formula	space group	system	method	remark	result
CuPt-type As<sub>2</sub>GaIn	-	hole transport	r2SCAN with spin–orbit coupling	The undoped crystal's own electrons and holes change the coefficient by 10 μV/K or more up to 10¹⁸ per cm³ at 300 K, up to 10¹⁹ at 600 K and up to 10¹⁹ at 900 K, and the second set's often at heavier doping and lower temperature too. Those values, of which some even have their sign reversed, hang on the gap, and on giving electrons and holes the same relaxation time. r2SCAN usually makes a gap too narrow. HSE06 gives these bands a gap of 0.38 eV	highest power factor over relaxation time (300 K) 6.8 ×10¹⁰ W/(m K² s); highest power factor over relaxation time (600 K) 24 ×10¹⁰ W/(m K² s); highest power factor over relaxation time (900 K) 46 ×10¹⁰ W/(m K² s)
rock-salt BaSe	Fm-3m, cubic	conduction-band electrons	HSE06 with spin–orbit coupling	-	highest power factor over relaxation time (300 K) 10 ×10¹⁰ W/(m K² s); highest power factor over relaxation time (600 K) 29 ×10¹⁰ W/(m K² s); highest power factor over relaxation time (900 K) 52 ×10¹⁰ W/(m K² s)
AlInO<sub>3</sub>	P6<sub>3</sub>/mmc, hexagonal	hole transport	r2SCAN with spin–orbit coupling	-	highest power factor over relaxation time (300 K) 29 ×10¹⁰ W/(m K² s); highest power factor over relaxation time (600 K) 60 ×10¹⁰ W/(m K² s); highest power factor over relaxation time (900 K) 75 ×10¹⁰ W/(m K² s)
CaHK<sub>3</sub>O<sub>8</sub>P<sub>2</sub>	C2/m, monoclinic	conduction-band electrons	HSE06 with spin–orbit coupling	-	highest power factor over relaxation time (300 K) 3.0 ×10¹⁰ W/(m K² s); highest power factor over relaxation time (600 K) 8.3 ×10¹⁰ W/(m K² s); highest power factor over relaxation time (900 K) 15 ×10¹⁰ W/(m K² s)
Cu2Al2Te3S	C2	holes	r2SCAN with spin–orbit coupling	-	highest power factor over relaxation time (with a coefficient of at least 100 microvolt per K, 300 K) 4.1 ×10¹⁰ W/(m K² s)
F<sub>3</sub>O<sub>4</sub>PSn<sub>3</sub>	R3, rhombohedral	conduction-band electrons	r2SCAN with spin–orbit coupling	-	highest power factor over relaxation time (300 K) 26 ×10¹⁰ W/(m K² s); highest power factor over relaxation time (600 K) 46 ×10¹⁰ W/(m K² s); highest power factor over relaxation time (900 K) 52 ×10¹⁰ W/(m K² s)
Tb(HCO<sub>2</sub>)<sub>3</sub>	R3m, rhombohedral	conduction-band electrons	HSE06 hybrid DFT	-	highest power factor over relaxation time (300 K) 9.1 ×10¹⁰ W/(m K² s); highest power factor over relaxation time (600 K) 24 ×10¹⁰ W/(m K² s); highest power factor over relaxation time (900 K) 42 ×10¹⁰ W/(m K² s)
InSbSe4	P2/m	electrons	r2SCAN with spin–orbit coupling	The undoped crystal's own electrons and holes change the coefficient by 10 μV/K or more up to 10²⁰ per cm³ at 300 K, up to 10²⁰ at 600 K and up to 10²⁰ at 900 K, and the second set's often at heavier doping and lower temperature too. Those values, of which some even have their sign reversed, hang on the overlap, and on giving electrons and holes the same relaxation time. r2SCAN can close a real gap. HSE06 gives these bands a gap of 0.11 eV	highest power factor over relaxation time (300 K) 3.0 ×10¹⁰ W/(m K² s); highest power factor over relaxation time (600 K) 10 ×10¹⁰ W/(m K² s); highest power factor over relaxation time (900 K) 19 ×10¹⁰ W/(m K² s)